Computed values

Within DFT (r2SCAN), Mn2ZnGa (P4/mmm) is found to have a maximum magnetic moment on an individual atom of 3.65 μ_B, a magnetisation μ0M of 0.00 T, a Fermi-level spin polarization magnitude of 0.00 % and an energy of the lowest non-ferromagnetic order relative to the ferromagnetic state of -36.3 meV per magnetic atom.
Within r2SCAN+U, rhombohedral CaMnO(SeO₃) (R-3, #148) is found to have a formation energy from the elements of -2.04 eV per atom.
Within DFT (r2SCAN), hexagonal NaCdP (P6₃/mmc, #194) is found to have a formation energy from the elements of -0.40 eV per atom.
Within DFT (r2SCAN), ScVN2 (Fd-3m) is found to have a mean atomic volume of 10.0 Å3/atom.
ZnSc₂Se₄ spinel was studied in DFT (r2SCAN), where its formation energy from the elements equals -1.64 eV per atom.
LiBiSe2 (Fd-3m) was studied in r2SCAN+rVV10, where its modulus of elasticity in shear equals 26 GPa and its Young's modulus E equals 64 GPa.
Within DFT (r2SCAN), rhombohedral BiRhO₃ (R3c, #161) is found to have a net magnetic moment μ of 0.00 Bohr magnetons per atom.
tetragonal Sc₅Pd₂H₆ (I4/mmm, #139) was studied in DFT (r2SCAN), where its crystallographic density Dx equals 4.84 g cm⁻³, its energy relative to the most stable decomposition products equals 7 meV/atom, its atomisation energy per atom equals 4.05 eV per atom and its density of states at the Fermi level equals 0.35 per eV per atom.
triclinic Mg₂Ga₂PN₅ (P1, #1) was studied in r2SCAN+rVV10, where its net magnetic moment μ equals 0.00 Bohr magnetons per atom.
orthorhombic SrTa₃O₄ (Pbcm, #57) was studied in DFT (r2SCAN), where its mean atomic volume equals 14.1 Å3/atom.
KAcGe (Pnma) was studied in DFT (r2SCAN), where its net magnetic moment μ equals 0.00 Bohr magnetons per atom.
Within DFT (r2SCAN), monoclinic HfMo₂Mn (Cm, #8) is found to have a net magnetic moment μ of 0.00 Bohr magnetons per atom.
Within DFT (r2SCAN), monoclinic ScGaO (P2₁/c, #14) is found to have a formation energy from the elements of -2.29 eV per atom.
Within DFT (r2SCAN), Cr7Ge (P4/mmm) is found to have a formation energy from the elements of 0.01 eV per atom.
Zr3Co3NiSn3 (P3m1) was studied in DFT (r2SCAN), where its maximum magnetic moment on an individual atom equals 1.45 μ_B, its magnetisation μ0M equals 0.00 T and its Fermi-level spin polarization magnitude equals 0.00 %.
Within DFT (r2SCAN), ReRuOsIr (Amm2) is found to have a net magnetic moment μ of 0.00 Bohr magnetons per atom.